Computed values

Within PBE0, sodium praseodymium oxide (NaPrO2) (space group I41/amd) is found to have a largest spin moment on one atom of 1.893 μB.
The (100) surface of Au4In2SnSb (space group I4/mmm) (8.4 Å film) was studied in HISS, where its theoretical band gap equals 0.00 eV.
Within DFT-LDA, Ba2Pd3In (space group R-3m) is found to have a density of states within about 0.4 eV of the Fermi level of 0.597 states/eV per atom.
Within GGA-PBEsol, Sr2ZnPBi (space group P21/m) is found to have an elastic Debye temperature of 203.2 K.
Within r²SCAN, a Ga substitutional on Si (Ga_Si) in BeAg2SiS4 (space group I-4) (1/5 substitution) is found to have a theoretical widest gap near the Fermi level of 2.661 eV and a theoretical gap between filled and empty levels of 0.000 eV.
The (100) surface of NpPd2Si2 (space group I4/mmm) (4.0 Å film) was studied in r²SCAN (remark: not the ground state), where its surface energy equals 1.49 J/m².
CrPt5 intermetallic (space group P-62m) was studied in r²SCAN, where its net magnetic moment equals 0.45 μB per atom.
Within WC, a P substitutional on O (P_O) (site 1 of 2) in lanthanum lead titanium oxide (La2PbTiO6) (space group R3) (1/24 substitution) is found to have a net spin moment of the cell of 1 μB and a largest spin moment on one atom of 0.445 μB.
Within optB88-vdW, TiPt3Se8 (space group P-3m1) is found to have a density of states within about 0.4 eV of the Fermi level of 0.275 states/eV per atom.
Within r²SCAN, VMo2 intermetallic (space group I4/mmm) is found to have a density of states within about 0.4 eV of the Fermi level of 0.547 states/eV per atom.
lanthanum yttrium lutetium oxide (LaYLu2O6) (space group Pmn21) was studied in HSEsol, where its theoretical band gap equals 6.27 eV.
A slab model of the (100) surface of SrPd2InSn intermetallic (thickness ≈ 9 Å, indices referred to the ordered cell, Pb substituted for the outermost Sn) was studied in GGA-PBEsol, where its work function equals 3.73 eV.
The (010) facet of barium silver bismuth sulfide (BaAgBiS3) (space group P21/m) (8.2 Å thick) was studied in HSE, where its ionization potential equals 5.28 eV.
Mg2GeO4 (space group Fd-3m) was studied in SevenNet-l3i5 (machine-learned potential), where its formation energy equals -2.33 eV per atom.
A Ru substitutional on Zn (Ru_Zn) (site 2 of 2) in 4H-ZnS (1/16 substitution) was studied in PET-OMat-S (machine-learned potential), where its substitution energy equals 3.29 eV.
A neutral Ti antisite on the Cu site (Ti_Cu) in Ti2MnIr2CuGa2 (space group P-4m2) (32-atom cell, μ_i = μ_i(pure element)) was studied in MACE-MPA-0 (machine-learned potential), where its formation energy equals -0.33 eV.